First-principles data

gaseous ZrF2(NMe2)⁺ (singlet, cation of: (dimethylamido)difluorozirconium) was studied in ωB97X-D3(BJ), where its zero-point energy equals 2.361 eV. Within ωB97X-D3(BJ), gaseous InMe2(tBu)⁺ (doublet, cation of: (tert-butyl)dimethylindium) is found to have a zero-point energy of 5.228 eV.